DFT results

clean Si(001)-(2×1) surface, band of the twist of SiH2 bonded to two Ge (one mode per cell) at the reacting site after the step SiH2(g) → SiH2* (at the two atoms of one dimer (bare Ge and bare Ge)), 2.4 nm² cell by DFT (PBEsol) (remark: not checked against measurements; the product may have lower forms; rough, from few k-points) => total in-plane IR intensity per cell (both components added) 3.1 km/mol
dried amorphous SiO2, with strained, exposed Si and 1.4 free OH per nm², band of the Si-O stretch of OH bonded to Si (mixed with the motion of the slab's own bonds; one mode per cell) at the reacting site before the step O-H* + SiMe3(NMe2) → O-SiMe3* + HNMe2, 1.5 nm² cell by DFT (PBEsol) (remark: not checked against measurements; one small patch, and a learned potential made the glass) => infrared band strength per cell for out-of-plane polarisation 20 km/mol